Calculated properties

[PBEsol+DMFT] TiAgAuGa (P4/nmm): largest persistent d-electron local moment in the paramagnet = 0.581 μB, largest instantaneous d-shell magnetic moment = 1.733 μB, QP mass enhancement = 1.447
[HSE06] Cs2MgH4 (I4/mmm), neutral vacant H site (6-fold site), simulation box of 63 atoms: calculated widest band gap in the vicinity of the Fermi level = 2.496 eV, calculated energy gap between occupied and unoccupied states = 1.115 eV, net spin magnetic moment per cell = 1 μB, largest single-site spin moment (m_max) = 0.023 μB
[AM05] MgNbIrNi (F-43m), Co substituting for Ir, 1 in 8: average DOS within approximately ±0.4 eV of the Fermi level = 0.881 states/eV per atom
[r2SCAN+SOC] CaYPt2 (Fm-3m), (110) surface, 12.1 Å thick layer (remark: doubtful: it includes the strain energy of another functional's geometry): surface energy per unit area = 1.0 J m⁻²
[LDA] ZrRuCoAl (Imm2): average DOS within approximately ±0.4 eV of the Fermi level = 0.323 states/eV per atom
[DD-RSH-CAM] niobium pentoxide (Nb2O5) (C2/m), Ca on the Nb site, substituted fraction x = 1/8: calculated widest band gap in the vicinity of the Fermi level = 5.347 eV, calculated energy gap between occupied and unoccupied states = 5.347 eV, net spin magnetic moment per cell = 1 μB, largest single-site spin moment (m_max) = 0.634 μB [lab value: undoped Nb2O5 (amorphous): band gap = 3.4 eV]
[AM05] orthorhombic barium disilicide, Re on the Si site (site 2 of 3), substituted fraction x = 1/16: net spin magnetic moment per cell = 0.991 μB, largest single-site spin moment (m_max) = 0.563 μB
[r2SCAN+rVV10] PdNiSb (F-43m): volume per atom = 17 Å3/atom
[PBEsol] Sn3Si4Ge7 (R3), neutral vacant Si site (site 1 of 2), 28-atom cell, chemical potentials of the pure elements: energy of formation = 2.4 eV
[rev-vdW-DF2] VRhMn2Se8 (P-1): average distance between V and its 6 nearest neighbours = 2.492 Å
[LDA+SOC] hexagonal close-packed tin: calculated electronic band gap = 0.0 eV [lab value: Sn (α): band gap = 0.0 eV (300 K, direct)]
[r2SCAN+SOC] ScHfN (P3m1), (11-20) surface, 6.4 Å film: WF = 3.2 eV